First-principles data

r2SCAN meta-GGA run on Fe2MnSi (space group Fm-3m) finished: density = 7.49 g/cm³, energy above competing phases = 85 meV/atom, cohesive energy = 4.49 eV/atom, states at Fermi level = 0.58 per eV per atom
r2SCAN meta-GGA run on tetragonal Ga2 Nb1 Ta1 Zn4 (space group No. 123) finished: density = 9.40 g/cm³, energy above competing phases = 1 meV/atom, cohesive energy = 3.49 eV/atom, states at Fermi level = 0.19 per eV per atom
r2SCAN meta-GGA run on GaAlCl4 (space group Pnna) finished: density = 2.38 g/cm³, energy above competing phases = 14 meV/atom, cohesive energy = 3.41 eV/atom
r2SCAN+rVV10 run on orthorhombic Mo2 Tc1 U8 V1 (space group No. 47) finished: density = 17.82 g/cm³, energy above competing phases = 45 meV/atom, cohesive energy = 6.00 eV/atom, states at Fermi level = 1.24 per eV per atom
r2SCAN meta-GGA run on tetragonal hafnium silicon telluride (HfSiTe) (space group No. 129) finished: density = 8.04 g/cm³, energy above competing phases = -9 meV/atom, cohesive energy = 5.23 eV/atom, states at Fermi level = 0.21 per eV per atom; vs experimental value: density 8.47 g/cm³ (calculated from lattice parameters)
r2SCAN+rVV10 run on orthorhombic bismuth antimonide (BiSb) (space group No. 44) finished: density = 8.31 g/cm³, energy above competing phases = 9 meV/atom, cohesive energy = 2.68 eV/atom, states at Fermi level = 0.03 per eV per atom; vs experimental value: BiSb (R-3m): density 8.392 g/cm³ (284.15 K, specific gravity of Bi-Sb alloy)
r2SCAN meta-GGA run on monoclinic Cd1 Na2 O4 Si1 (space group No. 7) finished: density = 3.79 g/cm³, energy above competing phases = 6 meV/atom, cohesive energy = 4.63 eV/atom
r2SCAN+rVV10 run on V2O5 (space group C2/m) finished: density = 3.50 g/cm³, energy above competing phases = 15 meV/atom, cohesive energy = 5.94 eV/atom; vs experimental value: V2O5 (Pmmn): density 3.357 g/cm³; V2O5 (orthorhombic, Pmmn): cohesive energy 3802 kJ/mol (atomization energy at 0 K)
r2SCAN+rVV10 run on cubic In2 Ir4 Sb3 Ta3 (space group No. 215) finished: density = 13.22 g/cm³, energy above competing phases = -2 meV/atom, cohesive energy = 6.25 eV/atom
r2SCAN+rVV10 run on tetragonal Ac2 Pb1 Se1 (space group No. 123) finished: density = 8.50 g/cm³, energy above competing phases = 15 meV/atom, cohesive energy = 4.85 eV/atom, states at Fermi level = 0.19 per eV per atom
r2SCAN meta-GGA run on tetragonal Mo2 N2 Nb1 Ti1 (space group No. 99) finished: density = 8.24 g/cm³, energy above competing phases = 60 meV/atom, states at Fermi level = 0.33 per eV per atom
r2SCAN+rVV10 run on Rb2TlP7 (space group Cc) finished: density = 3.47 g/cm³, energy above competing phases = 18 meV/atom, cohesive energy = 3.22 eV/atom
DFT (PBEsol) run on rhombohedral As1 K1 Li1 Na1 (space group No. 160) finished: density = 2.32 g/cm³, energy above competing phases = 56 meV/atom
DFT-LDA run on rhombohedral Ag1 Ba1 P3 (space group No. 166) finished: density = 4.65 g/cm³, energy above competing phases = 185 meV/atom, states at Fermi level = 0.05 per eV per atom
r2SCAN meta-GGA run on monoclinic Li5 O5 Sb1 (space group No. 12) finished: density = 3.69 g/cm³, energy above competing phases = -17 meV/atom, cohesive energy = 4.28 eV/atom
r2SCAN meta-GGA run on monoclinic Ca2 Ge1 Sn1 Te4 (space group No. 8) finished: density = 5.05 g/cm³, energy above competing phases = 27 meV/atom, cohesive energy = 3.57 eV/atom
rev-vdW-DF2 run on rhombohedral Sb6 Te13 (space group No. 166) finished: density = 6.50 g/cm³, energy above competing phases = 40 meV/atom, states at Fermi level = 0.70 per eV per atom
r2SCANh run on cubic Ir1 Re3 W4 (space group No. 229) finished: density = 20.19 g/cm³, energy above competing phases = 277 meV/atom
r2SCAN meta-GGA run on cubic Lu3 Pd8 Sb4 (space group No. 225) finished: density = 11.06 g/cm³, energy above competing phases = 46 meV/atom, cohesive energy = 4.56 eV/atom, states at Fermi level = 0.53 per eV per atom
r2SCAN meta-GGA run on rhombohedral Mn3 O7 Zn1 (space group No. 148) finished: density = 4.86 g/cm³, energy above competing phases = 27 meV/atom, cohesive energy = 4.76 eV/atom
r2SCAN meta-GGA run on orthorhombic Be2 Nb3 Si2 (space group No. 71) finished: density = 6.16 g/cm³, energy above competing phases = -25 meV/atom, cohesive energy = 5.78 eV/atom, states at Fermi level = 0.32 per eV per atom
r2SCAN meta-GGA run on trigonal Cs1 Fr2 H3 (space group No. 164) finished: density = 4.77 g/cm³, energy above competing phases = 0 meV/atom
r2SCAN+rVV10 run on PbPoO3 (space group Pna21) finished: density = 9.32 g/cm³, energy above competing phases = 40 meV/atom, cohesive energy = 3.98 eV/atom
r2SCAN meta-GGA run on trigonal Al2 I4 La3 (space group No. 156) finished: density = 4.79 g/cm³, energy above competing phases = 1 meV/atom, cohesive energy = 3.99 eV/atom, states at Fermi level = 0.27 per eV per atom